Calculated properties

HfTi2Se6 (R-3); LDA; calculated band gap: 0.00 eV
Mg4TaNbN6 (Cm), at p = 5 GPa; DD-RSH-CAM; calculated smallest direct gap: 3.384 eV
Zn3Sb6Se2S (Cm); vdW-DF3-opt2 (remark: doubtful: it includes the strain energy of another functional's geometry); formation energy: -0.23 eV per atom
PtMn (Pm-3m); PBEsol (remark: not the ground state); density of states within about 0.2 eV of the Fermi level: 0.612 states/eV per atom; mean Fermi velocity: 5.629 10⁵ m/s; spin polarisation near the Fermi level: -40.70 %; largest spin moment on one atom: 3.840 μB [measured: PtMn (tetragonal, P4/mmm): ordered moment = 4.3 μB (for Mn, 290 K)]
Be2Zn4Se2TeS3 (Cm); HSE06; highest zone-centre vibration of the computed cell: 534.5 cm⁻¹; energy of mixing from BeZn2SeTe2 and BeZn2SeS2 in the P3m1 structure: 0.768 meV/atom
SrNi2Al9 (P6/mmm); r2SCAN; resistivity from phonons at 300 K (in the basal plane): 24.24 μΩ cm; resistivity from phonons at 300 K (along c): 14.83 μΩ cm; electron-phonon coupling constant λ: 0.333; electrons' mean free path at 300 K: 10.58 nm
Sr2PtCu (R3m), lattice fixed to that of Sr2NiCu; MACE-MPA-0 (machine-learned potential); lowest optical phonon at the zone centre (negative if imaginary): 76.01 cm⁻¹
Cd2Ag3 (Immm), under uniaxial strain of -4.5% in the [001] direction; optB88-vdW (remark: without LO-TO splitting); highest zone-center phonon frequency: 153 cm⁻¹